Mn₂Au₃ (I4/mmm), biaxially strained by +3% in the (001) plane by PBEsol => atomic volume 16.4 A^3/atom